| formula | symmetry | functional | hyperbolic spectral bandwidth Δ(ħω) [eV] | ⟨ε_2^inter⟩ (800–2500 nm) |
|---|---|---|---|---|
| Nb3Ru3Pd2 | Pmmm | r²SCAN | 0.00 | 53 |
| Sc2Zn | Cmcm | r²SCAN | 0.00 | 30 |